DFT results

DFT-PBE predicts that W2CSi (No. 166) has a ΔE_f of 0.09 eV/atom.

PBE+D3(BJ) gives ordered LiGa0.5Al1.5 (No. 47) a ΔE_f of 0.12 eV/atom.

DFT-PBEsol gives RhMnS4 (No. 14) a ΔE_f of -0.71 eV/atom.

PBE+D3(BJ) predicts that ordered WS0.5Se1.5 (No. 187) (P-6m2 order with 15% unlike pairs) has a ΔE_f of -0.64 eV/atom.

PET-OMat-S (machine-learned potential) gives W3P (No. 121) a ΔE_f of -0.09 eV/atom.

SevenNet-l3i5 (machine-learned potential) gives niccolite (nickel arsenide) (started as P63/mmc) a ΔE_f of -0.30 eV/atom. In experiments on NiAs (P63/mmc), the formation enthalpy is -72 kJ/mol (hexagonal, 298 K).

DFT-PBE predicts that TaVO5 (No. 26) (remark: doubtful: it includes the strain energy of another functional's geometry) has a ΔE_f of -2.45 eV/atom.

DFT (LDA) gives ordered Cd0.4Zn0.6Te (No. 160) a ΔE_f of -0.38 eV/atom.

DFT-PBE predicts that MgLa4Ni (No. 216) has a ΔE_f of -0.17 eV/atom.

DFT-PBE predicts that MnZn5Te6 (No. 156) has a ΔE_f of -0.39 eV/atom.

DFT-PBEsol predicts that Ag3Cu3Sn2 (No. 166) (remark: doubtful: it includes the strain energy of another functional's geometry) has a ΔE_f of 0.07 eV/atom.

DFT-PBEsol gives SbB3N4 (No. 187) (remark: doubtful: it includes the strain energy of another functional's geometry) a ΔE_f of 1.04 eV/atom.